First-principles data

| Compound | Symmetry | Functional | Computed minimum vertical gap between the valence and conduction bands [eV] |
|---|---|---|---|
| triclinic CsGaSn₂S₆ | P1 | HSE | 3.15 |